{"compound": "MoF₆ on B-precovered Mo(110) (23.2 B/nm²)", "system": "surface cell area 1.12 nm²", "method": "optB88-vdW//rev-vdW-DF2", "remark": "the same calculation in rev-vdW-DF2 missed its lab check on clean surfaces; it binds differently on the clean surface", "shift in adsorption energy vs. the clean surface (positive if weaker) [eV]": 2.28}
{"compound": "CHOH on O-precovered Ru(0001) (3.9 O/nm²)", "system": "surface cell area 1.02 nm²", "method": "rev-vdW-DF2", "remark": "this method missed its lab check on clean surfaces; an adsorbed state may be short-lived", "shift in adsorption energy vs. the clean surface (positive if weaker) [eV]": -0.02}